Computed values

| formula | symmetry | functional | C_abs/V of a small sphere in water (400–700 nm) [μm²/μm³] | C_abs/V of a small sphere in water (700–1350 nm) [μm²/μm³] |
|---|---|---|---|---|
| tetragonal spinel CuMn2O4 | - | r2SCAN+U | 21 | 9.6 |
| Sr2GeAsP | P21/m | r2SCAN+rVV10 | 17 | 4.1 |
| Ca8PtSn2 | C2/m | DFT-r2SCAN | 23 | 6.9 |
| CaYGa2 | P4/mmm | DFT-r2SCAN | 13 | 6.0 |
| LaRuPd2Ga4 | R-3m | DFT-r2SCAN | 17 | 5.9 |
| LaNiCu2 | Cmcm | DFT-r2SCAN | 17 | 5.9 |
| HgAsP | Cm | r2SCAN+rVV10 | 7.0 | 2.3 |
| Pt2MnAl | P4/mmm | DFT-r2SCAN | 15 | 4.7 |